Calculated properties

CuRh2Sn2 (space group Pmma), neutral Cu-on-Rh antisite (11-fold site), 30-atom cell by HISS -> near-Fermi-level density of states (DOS, window half-width ≈ 0.4 eV) 0.302 states/eV per atom
InAl4P2As3 (space group Imm2), (100) surface, 8.0 Å film by hybrid DFT (HSE06) -> electron affinity 4.02 eV